DFT results

As4CdGe2Zn [I-4, tetragonal] by r²SCAN → shear modulus 37 GPa, elastic modulus 93 GPa